With DFT-r2SCAN, we obtain for orthorhombic perovskite PbRuO3 (Pnma, No. 62) a largest atom-resolved magnetic moment of 1.11 Bohr magnetons, a saturation magnetization of 0.38 T, a spin polarization ratio at the Fermi energy (absolute value) of 97 % and a min(E_non-FM) − EFM of 19 meV per magnetic atom.
With DFT-PBE, we obtain for monoclinic La2Y4O9 (C2/m, No. 12) a net magnetic moment μ of 0.0 μB per atom.
With r2SCAN+rVV10, we obtain for orthorhombic KNbV2O8 (Cmcm, No. 63) an average volume per atom of 13 Å3/atom.
Calculations on tetragonal La3MnPO3Te (P4/nmm, No. 129) with DFT-HSE06 yield a net magnetic moment μ of 0.0 μB per atom.